DFT results

We ran r2SCAN+SOC on Ga2PdLaSi (Imm2, #44) and found that its V/N is 19.0 Å³ per atom.
We ran DFT (PBEsol) on TaAu3Se2Te2 (Cmm2, #35) (remark: doubtful) and found that its ε∞ (isotropic average) is 9.653 and its zero-frequency electronic refractive index (directional average) is 3.107.
We ran DFT (PBEsol) on InSb2Te (P-1, #2) (-0.5% equibiaxial strain in (010)) (remark: without LO-TO splitting) and found that its top zone-centre optical mode is 154 cm-1.
We ran HISS on VTaSi2SbP (P4mm, #99) and found that its V/N is 15.3 Å³ per atom.
We ran HISS on Al3Pd2Y (P6/mmm, #191) (+3% biaxial strain in (10-10), no Poisson relaxation) and found that its theoretical band gap is 0.00 eV.
We ran DFT (PBEsol) on KRb3In4Pb2Sn2 (I4mm) and found that its enthalpy of formation is -0.22 eV per atom.
When Zn2HgCd3Te3Se3 (Cm, #8) is calculated with DFT (PBEsol), the polycrystalline transverse sound velocity is 1.689 km s⁻¹ and the Debye temperature derived from elastic moduli is 183.6 K.
We ran r2SCAN+D4 on BiBa2K2Sb (P-4m2, #115) (1/1 superlattice) and found that its ε∞ (isotropic average) is 5.787 and its zero-frequency electronic refractive index (directional average) is 2.406.
When PbBiO2I (lead bismuth oxyiodide) (I4mm, #107) is calculated with DSH, the theoretical minimum direct band gap is 3.419 eV and the optical transition energy (median) is 6.505 eV.
When CuNiZr (I4mm, #107) (using the TiNiCu cell parameters) is calculated with DFT (PBEsol) (remark: without LO-TO splitting), the top zone-centre optical mode is 302 cm-1.
When AlInScMg (Pmmm, #47) is calculated with PET-OMat-S (machine-learned potential), the V/N is 20.5 Å³ per atom.
When MnBaCs2Br6 (P-3m1, #164) is calculated with hybrid DFT (HSE06), the enthalpy of formation is -1.94 eV per atom.